Computed values

According to r2SCAN+rVV10, wurtzite AlN with Sc on 50% of the cation sites ((0001) film at +2% biaxial strain, one quasi-random Al24Sc24N48 cell, uniform polarization reversal through the layered hexagonal structure) has a switched charge density along c divided by two (P<sub>s</sub>) of 51.7 μC/cm2, a mean anion shift relative to the cation sublattice of 0.471 Å and an average effective charge carried by an anion during switching of -3.25 e.
At the harmonic transition-state theory on RPBE//rev-vdW-DF2 level, *BHBr → *BBr + *H over Mo(110) shows a log10(k<sub>1</sub>/s⁻¹), forward step, T = 200 °C of 11.1, a log10(k<sub>1</sub>/s⁻¹), forward step, T = 300 °C of 11.5, a log10(k<sub>1</sub>/s⁻¹), forward step, T = 400 °C of 11.7 and a log10 of the reverse reaction rate per site in s⁻¹ at unit coverages and 300 °C of 10.9.
According to PBEsol ΔSCF on r2SCAN+rVV10 geometries, an N atom (in C12H31N4W; bonded to H, 2 C and W; donating an H bond to O) of reacted W(NtBu)2(NMe2)2 (turned into C12H31N4W (with H from the slab, on O)) on (0001) surface of α-quartz (SiO<sub>2</sub>) with 9.7 geminal silanol groups per nm² (θ = 0.70 nm⁻²) (remark: its lab check passed, but had no case like this; other products may be lower) has a N 1s core-electron binding energy (CEBE) from the adsorbate-free substrate's vacuum level on a scale anchored to one measured line of 405.23 eV.
At the optB88-vdW//r2SCAN+rVV10 level, the reaction HfCl4 → HfCl3* + Cl* at a full inhibitor layer of acetylacetone (enol) (bound by Hacac → C5H7O2* + ½ H2; 3.4 per nm²), less one molecule per cell, on TiN (100), bare (A = 1.78 nm² per cell) (remark: not checked against measurements; the top may be a constrained point on the way into the layer) shows an apparent activation energy relative to the separated reactants of -0.94 eV and an inhibitor-induced shift in transition-state energy (inhibited minus uninhibited surface, each at its best site) of 0.90 eV.
At the HSE06 on r2SCAN geometries level, an In atom (bonded to 5 O; 3.77 Å from the defect) at interstitial H (charge +1; as a hydroxyl; nearest metals Zn at 2.4 Å, In at 2.7 Å, In at 2.7 Å, Zn at 2.8 Å and In at 2.9 Å) in a-InZnO (In:Zn = 2:1) (remark: such values missed their lab check, which had only other elements; a learned potential made the glass; includes a lasting rearrangement of the glass) shows a ¹¹⁵In quadrupole coupling C_Q (eQV_zz/h) of 245 MHz.
According to r2SCAN on r2SCAN+rVV10 geometries, an O atom (bonded to Mo, and to Al of the surface; one of 2 alike) of intact adsorbed MoO2Cl2 on bare NiAl(110) (coverage 1.08 per nm²) has a ground-state q<sub>Bader</sub>(O) of -1.18 e, a final-state partial charge on O from Bader analysis, including the charge of the core hole of -0.79 e and a change in adsorbate Bader electron population from the ground state to the core-hole state (overestimates electron transfer) of 0.77.
At the a collision-limit estimate on ωB97M(2)//PBE0-D3(BJ) level, the gas-phase reaction CrCp(CO)2(NO) → Cr(CO)2(NO) + Cp (remark: not checked against measurements; the functionals disagree widely; far from the other functionals) shows a log10 of the upper limit to the high-pressure-limit rate constant (s⁻¹) at 200 °C of -49.3, a log10 of the upper limit to the high-pressure-limit rate constant (s⁻¹) at 300 °C of -36.8 and a log10 of the upper limit to the high-pressure-limit rate constant (s⁻¹) at 400 °C of -28.0.
At the r2SCAN+rVV10 level, an As_2O≡Ga• centre near the interface of Al<sub>2</sub>O<sub>3</sub> on Ga-terminated GaAs(001) (0.8 Å into the GaAs from interface 1, the upper cation-terminated (001) face of GaAs against Al2O3, total charge 0, reaction: Ga• + H2O → Ga-OH + H) (remark: one path at one site in one model; the released atom ends up bonded, not free; an end point may not be fully relaxed; not checked against measurements) shows a transition-state energy relative to the isolated neutral dangling bond and gas-phase H<sub>2</sub>O of 0.02 eV.